configuration 973068 of 4 O and 1 H on Si(001) was studied in PBEsol, where its energy from the start equals -6.87 eV.